Simulation summary

EuRh3B (Pm-3m); r2SCAN meta-GGA; formation energy -0.53 eV per atom
Pt2La2Ca (Pmmn); r²SCAN+rVV10; formation energy -0.98 eV per atom
Rh2NiSb2Te4 (Pmn2_1); r2SCAN meta-GGA; formation energy -0.39 eV per atom
Pt2YCa (Fm-3m); r2SCAN meta-GGA; formation energy -1.13 eV per atom
In2TeO6 (P4_2/mnm); HSE06+D3; formation energy -1.46 eV per atom
NiCeSi2 (Cmcm); r2SCAN meta-GGA; formation energy -0.84 eV per atom
Ca6SnSbO2 (Fm-3m); r2SCAN meta-GGA; formation energy -1.82 eV per atom
TaScN2 (P6_3/mmc); DFT (PBE); formation energy -1.64 eV per atom
BeTl2SiO4 (R3); r2SCAN meta-GGA; formation energy -2.14 eV per atom
SnSi4O(AsO4)6 (R3); r2SCAN meta-GGA; formation energy -1.84 eV per atom
HgSb2S4 (C2/m); r²SCAN+rVV10; formation energy -0.27 eV per atom
NaErMgCl6 (Cc); r²SCAN+rVV10; formation energy -2.39 eV per atom